Computed values

compound; system; functional; result
gas-phase reaction MoMe6 → MoMe5 + Me; -; PBE0-D3(BJ); "Mo-L bond length in the reactant (L = leaving ligand, bound through C) 2.170 angstrom; total Wiberg-Mayer bond index to the leaving ligand 0.86; relaxed bond force constant k_relaxed for the bond that dissociates 176 N/m; q_Bader(LG), reactant (LG = leaving group) -0.27 e; electronic dissociation energy with fragments kept at their geometries in the reactant 205 kJ mol⁻¹"
gas-phase reaction MoMeCl5 → MoCl5 + Me; -; PBE0-D3(BJ); "Mo-L bond length in the reactant (L = leaving ligand, bound through C) 2.150 angstrom; total Wiberg-Mayer bond index to the leaving ligand 0.86; relaxed bond force constant k_relaxed for the bond that dissociates 146 N/m; q_Bader(LG), reactant (LG = leaving group) -0.05 e; electronic dissociation energy with fragments kept at their geometries in the reactant 149 kJ mol⁻¹"
gas-phase reaction Mo(C2Me2)(CO)5 → Mo(CO)5 + butyne; C2Me2: 2-butyne, butyne: 2-butyne; PBE0-D3(BJ); "Mo-L bond length in the reactant (L = leaving ligand, bound through C) 2.476 angstrom; total Wiberg-Mayer bond index to the leaving ligand 0.41; q_Bader(LG), reactant (LG = leaving group) 0.01 e; electronic dissociation energy with fragments kept at their geometries in the reactant 142 kJ mol⁻¹"
gas-phase reaction Mo(CO)3 → Mo(CO)2 + CO; -; PBE0-D3(BJ); "Mo-L bond length in the reactant (L = leaving ligand, bound through C) 1.895 angstrom; total Wiberg-Mayer bond index to the leaving ligand 1.38; relaxed bond force constant k_relaxed for the bond that dissociates 355 N/m; q_Bader(LG), reactant (LG = leaving group) -0.35 e; electronic dissociation energy with fragments kept at their geometries in the reactant 286 kJ mol⁻¹"